Simulation summary

tungsten carbide (P-6m2, hexagonal), gallium substituting for tungsten (Ga_W); PBEsol on r2SCAN geometries (remark: not checked against measurements); Ga impurity formation energy, referenced to bulk Ga and bulk W 4.79 eV
Mo3Al (Pm-3n, cubic), chromium substituting for aluminum (Cr_Al), chemical potentials bounded by the elemental phases or spontaneous vacancy formation, competing compounds not considered; optB86b-vdW on r2SCAN geometries (remark: not checked against measurements); solution energy of Cr under Mo-rich conditions, relative to bulk Cr 0.84 eV; solution energy of Cr under Al-rich conditions, relative to bulk Cr 1.75 eV
Ti3SiC2 (P63/mmc), Cd on Ti's site, the lowest of the inequivalent sites; r2SCAN (remark: not checked against measurements); Cd impurity formation energy, referenced to bulk Cd and bulk Ti 4.57 eV
a-Na2Si2O5, one Ar atom, deepest energy well in a single cell, centered 2.63 Å from the closest atom of the undisturbed matrix, with a closest contact of 2.80 Å between Ar and Na; PBE0-D3(BJ) on r2SCAN+rVV10 geometries (remark: not checked against measurements; a learned potential made the glass); solution energy (relative to the free gas, negative if bound) 0.15 eV
molybdenum mononitride (Pnma, orthorhombic), Br at a vacancy trap on the Mo sublattice, V_Mo-trapped Br, 5 Mo/6 N coordination, host N relaxed away from lattice sites, V_Mo formation counted, Br delivered by HBr with H2 evolved, pure Mo reference; r2SCAN (remark: not checked against measurements; the defect's cell may have distorted, which slightly raises its energy; the small cell strains the trapped impurity, raising its energy); dissolution energy neglecting zero-point vibrations 7.00 eV; solution energy E_sol including zero-point energy 7.02 eV
VN (P-6m2), Be on N's site; PBEsol on r2SCAN geometries (remark: not checked against measurements; a structure wasn't relaxed in its final electronic state); Be impurity formation energy, referenced to bulk Be and N2 6.69 eV
titanium mononitride (Fm-3m, cubic), interstitial rhodium (Rh_i); r2SCAN (remark: not checked against measurements); heat of solution of Rh from bulk rhodium 9.43 eV
Ti2AlN (P63/mmc, hexagonal), rhodium substituting for titanium (Rh_Ti); optB86b-vdW on r2SCAN geometries (remark: not checked against measurements); Rh impurity formation energy, referenced to bulk Rh and bulk Ti 2.03 eV
tantalum diboride (P6/mmm, hexagonal), zinc substituting for tantalum (Zn_Ta); RPBE on r2SCAN geometries (remark: not checked against measurements); Zn impurity formation energy, referenced to bulk Zn and bulk Ta 2.63 eV
tungsten disilicide (I4/mmm, tetragonal), rhodium substituting for tungsten (Rh_W); PBEsol on r2SCAN geometries (remark: not checked against measurements; may not be converged with the cell's size); Rh impurity formation energy, referenced to bulk Rh and bulk W 0.83 eV
TiB2 (P6/mmm), C trapped at a vacancy of Ti, C next to 3 B, host B displaced off the lattice sites, including the vacancy's formation, C taken from CH4 with release of H2, removed Ti referred to the pure element; RPBE on rescaled r2SCAN geometries (remark: not checked against measurements); dissolution energy neglecting zero-point vibrations 8.84 eV; ΔE_sol (with r2SCAN ZPE correction) 8.31 eV
single interstitial B atom in a-Ti42Si8N50, largest-void insertion with ionic relaxation, mean of the per-site values; PBEsol on r2SCAN geometries (remark: not checked against measurements; a learned potential made the glass); insertion energy relative to bulk B -0.01 eV
tungsten mononitride (Pm-3m, cubic), palladium substituting for nitrogen (Pd_N); r2SCAN (remark: not checked against measurements); Pd impurity formation energy, referenced to bulk Pd and N2 4.09 eV
rhodium aluminide (Pm-3m, cubic), rhenium substituting for rhodium (Re_Rh), chemical potentials bounded by the elemental phases or spontaneous vacancy formation, competing compounds not considered; PBEsol on r2SCAN geometries (remark: not checked against measurements); solution energy of Re under Rh-rich conditions, relative to bulk Re 1.81 eV; solution energy of Re under Al-rich conditions, relative to bulk Re -0.13 eV
Ta2AlC (P63/mmc), F trapped at a vacancy of Ta, F next to 3 Al and 1 Ta, including the vacancy's formation, F taken from F2 gas, removed Ta referred to the pure element; RPBE on rescaled r2SCAN geometries (remark: not checked against measurements); dissolution energy neglecting zero-point vibrations 0.43 eV; ΔE_sol (with r2SCAN ZPE correction) 0.44 eV
titanium monosilicide (Pnma, orthorhombic), interstitial palladium (Pd_i); r2SCAN (remark: not checked against measurements); heat of solution of Pd from bulk palladium 3.14 eV